Calculated properties

Calculations on an O atom (bonded to 2 Ga and 1 Zn; 3.68 Å from the defect) at interstitial H (charge +1; as a hydroxyl; nearest metals Ga at 2.4 Å, Ga at 2.4 Å, Zn at 2.5 Å, Zn at 2.6 Å and Zn at 2.9 Å) in amorphous GaZnO_x (Ga/Zn = 1/1) with LAK on r²SCAN geometries (remark: such values missed their lab check; a learned potential made the glass) yield a NQCC C_Q for ¹⁷O of 5.21 MHz.
Calculations on gaseous Sb(vinyl)3 (name: trivinylantimony) with binary-encounter-Bethe (BEB) theory on G0W0 levels//ωB97X-D3(BJ) (remark: not checked against measurements) yield an electron-impact total ionization cross section (TICS) at 10 eV of 0.341 Å², an electron-impact total ionization cross section (TICS) at 12 eV of 1.81 Å², an electron-impact total ionization cross section (TICS) at 15 eV of 4.48 Å², an electron-impact total ionization cross section (TICS) at 20 eV of 9.20 Å², an electron-impact total ionization cross section (TICS) at 30 eV of 15.7 Å² and an electron-impact total ionization cross section (TICS) at 50 eV of 20.4 Å².